Calculated properties

transition-state theory on rev-vdW-DF2//r2SCAN+rVV10 predicts that the reaction [C4H9S]* + Ru(C6H6)(chd) → [C4H9S]Ru(C6H6)* + chd (Ru(C6H6)(chd) = (benzene)(1,3-cyclohexadiene)ruthenium) at a full inhibitor layer of butanethiol (bound by BuSH → C4H9S* + ½ H2; 5.6 per nm²), less one molecule per cell, on pristine TiN(100) (1.78 nm² periodic slab, gas held at 10 Pa) (remark: not checked against measurements; a higher saddle may lie on the way; from a constrained structure, not a true saddle; the reference layer relaxed to a lower form; with estimated vibrations) has a log10 of net reaction events per site per second at 150 °C, disregarding competing reactions of -47.1, a log10 of net reaction events per site per second at 250 °C, disregarding competing reactions of -38.3 and a log10 of net reaction events per site per second at 350 °C, disregarding competing reactions of -32.3. DFT-r2SCAN gives an O atom (bonded to 2 Ga and 1 Zn; 3.26 Å from the defect) at an O vacancy holding one H (charge +1; as H on metal; the missing O was bonded to 1 In, 1 Ga and 1 Zn; nearest metals Ga at 1.7 Å, Zn at 2.0 Å, In at 2.3 Å, Ga at 2.8 Å and Ga at 3.3 Å) in amorphous InGaZnO4 with a low mass density of 5.53 g cm⁻³ (remark: not checked against measurements; a learned potential made the glass; includes a lasting rearrangement of the glass; without the cell's charged background, about 0.2 eV higher per unit of positive charge; with the core hole its sign may differ) an initial-state chemical shift of the O 1s binding energy from its mean in the defect-free film of -0.25 eV and an initial-state O 1s core-level shift (CLS) from the same atom's binding energy in the pristine structure of 0.11 eV. rev-vdW-DF2 gives CH3NH adsorbed on the (100) facet of RuAl with Al as the terminating layer a net atoms-in-molecules (AIM) charge of the adsorbate of -0.90 e, a Δφ on adsorption at 1.07 nm² per adsorbate of -0.19 eV and a harmonic ν_max of the adsorbate of 3316 cm⁻¹. RPBE//rev-vdW-DF2 gives CH4 adsorbed on Rh(111) (remark: the same calculation in rev-vdW-DF2 missed its lab check) an E_ads (negative if bound) of 0.11 eV.